DFT results

Crystal	Space group	Case	Functional	Remark	Result
wurtzite GaN	P6₃mc, No. 186	Sc_Ga-V_N associate, total spin moment of 1 μB in the +2 charge state and 0 μB in the +1 charge state	HSE06	such values missed their lab check	relaxation energy (charge +2, from the geometry of charge +1) 0.76 eV; Huang Rhys factor (charge +2, from the geometry of charge +1) 32; effective phonon energy (charge +2, along the +2/+1 configuration coordinate) 20 meV; relaxation energy (charge +1, from the geometry of charge +2) 0.89 eV; Huang Rhys factor (charge +1, from the geometry of charge +2) 33; effective phonon energy (charge +1, along the +2/+1 configuration coordinate) 24 meV
α-quartz SiO₂	-	Auᵢ, net spin moment: 1 μB for charge 0, 0 μB for charge -1, metastable defect configuration for charge -1	HISS	one charge is never the lowest (negative U); such values missed their lab check	emission width at 0 K (electron capture at charge 0) 0.65 eV; emission width at 0 K (hole capture at charge -1) 0.61 eV
HfIr₃B₄	P6₃/m, No. 176	r2SCAN-optimized geometry	PBEsol	-	mean Fermi velocity 3.67 ×10⁵ m/s
elementary step SiF₂N(CH₃)₂* → SiFN(CH₃)₂* + F* on the Si-terminated (011) surface of PtSi (axes b < a < c)	-	-	harmonic transition-state theory on RPBE//rev-vdW-DF2	-	log10 of the forward rate constant in s⁻¹ (200 °C) 3.2; log10 of the forward rate constant in s⁻¹ (300 °C) 4.9; log10 of the forward rate constant in s⁻¹ (400 °C) 6.2; log10 of the backward rate constant in s⁻¹ (300 °C, per site at unit coverages) 4.4
RhAl(110) slab with Al/Rh termination and a CN adsorbate layer	-	periodic surface cell of 1.01 square nanometres	rev-vdW-DF2	-	work function (1.0 per nm²) 5.27 eV; mean Bader charge per adsorbate (1.0 per nm²) -0.87 e; work function (3.0 per nm²) 5.76 eV; mean Bader charge per adsorbate (3.0 per nm²) -0.84 e; work function (4.0 per nm²) 6.09 eV; mean Bader charge per adsorbate (4.0 per nm²) -0.83 e
O vacancy in an Ru(0001)/amorphous SiO₂/Ru(0001) stack with 1.1 more O per nm²	-	in a-SiO₂, 6.4 Å from the outermost atomic plane of the electrode at interface 2, coordinated by 2 Si, 10.5×10¹³ cm⁻²	HSE06	one site in one model; run without spin	charge state at the electrode's Fermi level 0.00 e; number of Bader electrons that the electrode gains from the defect 0.00; shortest distance across the vacancy, Si-Si 2.35 Å
CCHCHCCCO* dissociation into CCHCHCC* and CO* on Mo(111)	-	-	harmonic transition-state theory on rev-vdW-DF2	this method missed its lab check on barriers; the barrier may be too low, as DFT didn't follow the whole path	log10 of the forward rate constant in s⁻¹ (200 °C) 6.5; log10 of the forward rate constant in s⁻¹ (300 °C) 7.7; log10 of the forward rate constant in s⁻¹ (400 °C) 8.6; log10 of the backward rate constant in s⁻¹ (300 °C, per site at unit coverages) 4.6
amorphous multicomponent oxide with In, Ga and Zn cations in a mole ratio of 1:4:1	-	O atom (bonded to 2 In and 1 Ga; 2.91 Å from the defect) at an O vacancy holding one H (charge +1; as H on metal; the missing O was bonded to 1 In and 2 Ga; nearest metals Zn at 2.0 Å, In at 2.3 Å, Ga at 2.7 Å, Ga at 3.1 Å and Ga at 3.4 Å)	r2SCAN	such values missed their lab check; a learned potential made the glass; includes a lasting rearrangement of the glass	quadrupole coupling C_Q of ¹⁷O 5.18 MHz; field-gradient asymmetry η 0.09
the reaction Rh(CH2CHCHCH2)(Cp)* + O* → Rh(cyclo[CCHCHCHCH])(CH2CHCHCH2)* + OH* on Rh(211)	-	-	optB88-vdW//rev-vdW-DF2	this method puts whole depositions too far uphill	reaction energy (each species adsorbed separately) -1.00 eV
amorphous In-Ga-Zn oxide (In:Ga:Zn = 2:2:1)	-	O atom (bonded to 2 In and 2 Ga; to 1 In, 2 Ga and 1 Zn without the defect; 3.96 Å from the defect) at interstitial H (charge -1; as H on metal; nearest metals Zn at 1.6 Å, In at 2.3 Å, In at 2.6 Å, Ga at 3.4 Å and In at 3.6 Å)	r2SCAN	such values missed their lab check; a learned potential made the glass; usually not the lowest form at this charge	quadrupole coupling C_Q of ¹⁷O 2.96 MHz; field-gradient asymmetry η 0.81
C	Fd-3m	F on C's site, charge +2, 1 unpaired electron, no free-carrier scattering	PBEsol (partly with r²SCAN force constants) + T-matrix and Boltzmann transport	the same calculation in r2SCAN missed its lab check on dopants that give free carriers; leaves out scattering by the defect's spin or reorientation; from a small supercell, whose images affect the defect strongly; rough, as a distortion around the defect is nearly unstable; rough, as it relaxed to another structure than r2SCAN's; that move may be an artifact of one k-point	lattice thermal conductivity at 300 K (1e17 defects/cm³) 2300 W/(m K); lattice thermal conductivity at 300 K (1e18 defects/cm³) 2190 W/(m K); lattice thermal conductivity at 300 K (1e19 defects/cm³) 1600 W/(m K); lattice thermal conductivity at 300 K (1e20 defects/cm³) 631 W/(m K)
bare α-Al2O3(0001)	-	ordered monolayer of the thiol C2H6S (R-SH → RS* + H*, R = ethyl, H* on a surface anion), 2.56 molecules per nm², 1 per cell	BEEF-vdW on rev-vdW-DF2 geometries	this kind of calculation missed its lab check; such changes were mostly too negative	change in work function on coating (the step in the vacuum level, with no band bending) 1.34 eV
Ru(acac)2(CO)2 adsorbed on Ru(0001) precovered with 5.0 H per nm²	-	1.59 nm² cell, acac: acetylacetonate	rev-vdW-DF2	this method missed its lab check on clean surfaces; the search may have missed a lower arrangement of the layer	adsorption energy (negative if bound) -2.68 eV; change in adsorption energy from the clean surface (positive if weaker) 0.20 eV
SiBr₂Cl₂* → SiBr₂Cl* + Cl* on the Si-terminated C54-TiSi₂(111) surface	-	-	harmonic transition-state theory on RPBE//rev-vdW-DF2	-	log10 of the backward rate constant in s⁻¹ (300 °C, per site at unit coverages) 1.9; log10 of the reaction probability per collision from the gas (300 °C) -14.1
amorphous Al₂O₃/amorphous InGaZn₄O₇ heterostructure	-	In atom (bonded to 6 O at 2.15 to 2.49 Å; 3.1 Å from the defect's centre; 0.7 Å into the amorphous InGaZn4O7 from the interface) at an O vacancy with added 2 F (charge 0; 0.9 Å into the amorphous Al2O3 from the interface) in a stack	HSE06 ΔSCF	atoms' shifts narrowly missed their lab check; one small model of the interface	core-level In 3d binding-energy shift (relative to the same atom without the defect) 0.24 eV
otherwise H-passivated Si(001)-2×1 surface	-	reaction SiCl4(g) → SiCl3* + Cl* (dissociative adsorption; SiCl3 goes to the Ge atom and Cl to the Si atom) at the two atoms of one dimer (bare Si and bare Ge), 2.36 nm² simulation cell	r²SCAN+rVV10	-	Si-Ge distance at the transition state (a bond that the reaction forms) 3.17 Å; Cl-Si distance at the transition state (a bond that the reaction forms) 2.38 Å; Si-Cl distance at the transition state (a bond that the reaction breaks) 2.17 Å; lower bound on the transition state's imaginary frequency 107 cm-1